Simulation summary

Formula	Symmetry	Theory	Result
PaFeSi$_2$ (protactinium iron silicide)	#62	DFT-r2SCAN	net magnetization 0.00 Bohr magnetons per atom
CsCuZnTe$_2$ (cesium copper zinc telluride)	#67	r2SCAN+rVV10	mean Cs Bader volume 39.1 Å^3; mean Cu Bader volume 21.1 Å^3; mean Zn Bader volume 16.2 Å^3; mean Te Bader volume 42.6 Å^3
HgIn$_4$Se$_3$ (mercury indium selenide)	#31	r2SCAN+rVV10	ΔE$_f$ -0.37 eV/atom
Tb-Pt-Ga compound Tb$_3$Pt$_2$Ga$_9$	#71	DFT-r2SCAN	Im ε$_{inter}$ at ħω = 3 eV 18; Im ε$_{inter}$ at ħω = 5 eV 9.3
Cs2RbK3H6	C2/m	r2SCAN+rVV10 shifted to the HSE06 gap	direct absorption onset at α = 1 μm⁻¹ 3.71 eV; theoretical blueshift of the absorption onset from the bandgap 0.06 eV; direct absorption onset at α = 10 μm⁻¹ 4.01 eV; direct-transition absorption coefficient α(589 nm) 0.00 per μm; maximum theoretical PV efficiency for a 0.5-micrometer-thick absorber (direct absorption only) 0.5 %
Mn-Pt-Ga compound Mn$_2$Pt$_3$Ga	#12	DFT-r2SCAN	J$_s$ 0.58 T; spin polarisation P(E$_F$) 0.0 %
Co-Ni-Pd compound CoNi$_2$Pd$_6$	#69	DFT-r2SCAN	ΔE$_f$ -0.02 eV/atom
Ca$_3$Fe$_2$Ge$_7$ (calcium iron germanide)	#65	DFT-r2SCAN	shortest Fe–Ge distance 2.33 Å; shortest Ca–Ge distance 3.02 Å
BaCuAgSb$_2$ (barium copper silver antimonide)	#119	r2SCAN+rVV10	unsigned quadrupole coupling constant (QCC) of Sb 396 MHz; highest Sb NQR frequency 119 MHz
Ca4Bi2O9	P-3c1	DFT-r2SCAN	r²SCAN bandgap excluding SOC 2.09 eV
Mg-Ni-Rh-Al compound MgNiRhAl	#216	DFT-r2SCAN	Im ε$_{inter}$ at ħω = 0.5 eV 46; Im ε$_{inter}$ at ħω = 0.75 eV 26; Im ε$_{inter}$ at ħω = 1 eV 22; Im ε$_{inter}$ at ħω = 1.25 eV 20; Im ε$_{inter}$ at ħω = 1.5 eV 18; Im ε$_{inter}$ at ħω = 2 eV 14
1T-NbS$_2$	#164	r2SCAN+rVV10	mean Bader effective charge Q$_B$ of Nb 1.82 e; mean Bader effective charge Q$_B$ of S -0.91 e